First-principles data

At the r2SCAN level, TaMo7 in P4/mmm shows a DOS at EF with SOC of 0.44 per eV per atom.

According to r2SCAN, Ti2WSi6 in C222 has a DOS at EF with SOC of 0.25 per eV per atom and a cohesive energy including spin-orbit coupling of 5.43 eV atom⁻¹.

At the r2SCAN level, Pt7Al3 in C2/m shows a DOS at EF with SOC of 0.40 per eV per atom and a cohesive energy including spin-orbit coupling of 5.46 eV atom⁻¹.

At the r2SCAN+rVV10 level, Sn4SbSe3 in I4/mmm shows a DOS at EF with SOC of 0.32 per eV per atom.

According to r2SCAN, Ni2AuSe3 in P-3m1 has a DOS at EF with SOC of 0.26 per eV per atom.

At the r2SCAN level, Ta3Nb2Fe2 in I4/mmm shows a DOS at EF with SOC of 0.65 per eV per atom and a cohesive energy including spin-orbit coupling of 6.37 eV atom⁻¹.

According to r2SCAN, SrBi(BO3)2 in C2/c has a DOS at EF with SOC of 0.28 per eV per atom.

According to r2SCAN, Ti2NbAuC in P4/mmm has a DOS at EF with SOC of 0.77 per eV per atom.

According to r2SCAN, Ba2GaSn3 in Cm has a DOS at EF with SOC of 0.43 per eV per atom.

At the r2SCAN level, La8AuIn2 in C2/m shows a DOS at EF with SOC of 0.82 per eV per atom.

According to r2SCAN, LaNiAuAl5 in Imm2 has a DOS at EF with SOC of 0.29 per eV per atom.

At the r2SCAN level, CoPt in R-3m shows a DOS at EF with SOC of 0.84 per eV per atom and a cohesive energy including spin-orbit coupling of 4.89 eV atom⁻¹.

According to r2SCAN, Pt2SnBi in Pmmn has a DOS at EF with SOC of 0.41 per eV per atom.

According to r2SCAN, Ni5Ir2GaSi2 in P4/mbm has a DOS at EF with SOC of 0.73 per eV per atom.

According to r2SCAN+rVV10, Ba5Au2N2 in C2/m has a DOS at EF with SOC of 0.29 per eV per atom.

According to r2SCAN, Zr3TaSi2 in Fmm2 has a DOS at EF with SOC of 0.40 per eV per atom and a cohesive energy including spin-orbit coupling of 6.36 eV atom⁻¹.